GGA-PBEsol gives Yb-doped wurtzite AlN with Yb on 4.17% of cation sites (cell and ions relaxed to zero stress, single Al46Yb2N48 SQS cell) (remark: the same calculation in r2SCAN+rVV10 missed its lab check) a kt2 (electromechanical coupling) of 8.5 %.
LDA predicts that wurtzite AlN with Ca on 12.5% of the cation sites and Sn on 12.5% of the cation sites (stress-free, one quasi-random Al36Ca6Sn6N48 cell) (remark: the same calculation in r2SCAN+rVV10 missed its lab check) has a kt2 (electromechanical coupling) of 9.0 %.